{"formula": "Li3Mg2", "case": "(110) film, about 9 Å thick", "xc": "PBE", "work function [eV]": 3.2}
{"formula": "HfTiSi4(110) surface", "sg": "F222", "case": "8.5 Å thick layer", "xc": "PBE", "work function [eV]": 4.1}
{"formula": "TiNbO4", "case": "(010) film, about 10 Å thick ({110} on the underlying tetragonal axes)", "xc": "PW91", "work function [eV]": 4.1}
{"formula": "MnCo2Au(110) surface", "sg": "Pmm2", "case": "6.4 Å thick layer", "xc": "PBE", "work function [eV]": 4.7}